Calculated properties

DFT-HSE06 run on Sc2Ni2O7 (Fd-3m), Pd substitutional on Ni, 1 in 8 (remark: doubtful: two programs disagree under PBEsol) finished: substitution energy E_sub = 1.2 eV
DFT-r2SCAN run on MoSn2O6 (P42/mnm), (001)-oriented surface, 19.4 Å film finished: electronic DOS in a window of about ±0.2 eV centered on the Fermi energy = 0.103 states/eV per atom, spin polarization near the Fermi level = 56.46 %, maximum site-projected spin moment = 1.214 μ_B